DFT results

1. Mg2SiO4 (P-3m1, No. 164), +3% biaxial strain in the (0001) plane: DD-RSH-CAM computed minimum direct band gap 8.839 eV; vs expt.: unstrained Mg2SiO4 (forsterite, Pnma): band gap 8.7 eV (300 K, normal-incidence specular reflectance)